| Crystal | Symmetry | Case | Functional | Remark | Result |
|---|---|---|---|---|---|
| cubic GeSn5N8 | F-43m, cubic | - | AM05 | doubtful: it includes the strain energy of another functional's geometry | heat of formation 0.16 eV atom⁻¹ |
| monoclinic Mn2Ir | C2/m, monoclinic | under 3 GPa | BEEF-vdW | - | density of states within about 0.2 eV of the Fermi energy 1.019 states/eV per atom |
| 2H-vanadium disulfide | - | - | r2SCAN | - | magnetization M 0.33 μ_B/atom |
| SnZnSi2O6 | R3 | - | N12-SX | - | photon energy at which the absorption coefficient reaches 10 μm⁻¹ 4.119 eV; optical reflectance for 589 nm light 9.597 %; n(589 nm) 1.898; k (589 nm) 0.000; n(193 nm) 1.947; k (193 nm) 0.841 |